formula, symmetry, case, method, calculated Eg [eV], lab value
cubic LiLuPdSi, F-43m, -, DFT-PBEsol, 0.6, -
boron monoselenide, -, "sheet, two layers, parallel, Se over B", HSE06+D3, 3.3, -
SnO2, P42/nmc, -, GW (G₀W₀@r2SCAN), 2.8, SnO2 (P42/mnm): band gap = 3.47 eV (298 K)
hexagonal Ru3Ir, P63/mmc, -, rev-vdW-DF2, 0.0, -
monoclinic PbSnTeSe, Pc, 2 + 2 superlattice, MN15, 1.8, -
hexagonal KInO2, P63/mmc, -, DFT (LDA), 2.4, -
ZrCu, Cmmm, -, DFT-PBEsol, 0.0, -
monoclinic ordered Ba0.5Sr0.5C2, Cm, 1 + 1 superlattice, rMS-RPBEl, 2.8, -